{"compound": "Ga2Al4AsP2Sb3", "space_group": "Pm", "method": "DFT (PBEsol)", "mean interatomic distance between arsenic and its 4 nearest neighbouring atoms [Å]": 2.495, "mean interatomic distance between phosphorus and its 4 nearest neighbouring atoms [Å]": 2.428}
{"compound": "Ga3AsP2", "space_group": "Cc", "method": "DFT (PBE)", "mean interatomic distance between arsenic and its 4 nearest neighbouring atoms [Å]": 2.472}
{"compound": "In3GaAs4", "space_group": "Pm", "method": "DFT (PBEsol)", "mean interatomic distance between arsenic and its 4 nearest neighbouring atoms [Å]": 2.593}